Computed values

rhombohedral bismuth ferrite in No. 161, -1% biaxial strain in the (0001) plane by PBEsol0 (remark: without LO-TO splitting) => highest Γ-point phonon frequency 707 cm^-1; vs expt.: unstrained BiFeO3 (R3c): highest zone-centre phonon = 598.84 cm⁻¹ (E mode, highest Raman-active mode)
rhombohedral Nb$_3$Ta$_4$ in No. 166 by r²SCAN => a-axis lattice constant 4.676 Å, lattice constant c 19.99 Å, calculated density 13.19 g/cm^3, mean nearest-neighbour (NN) spacing 2.837 Å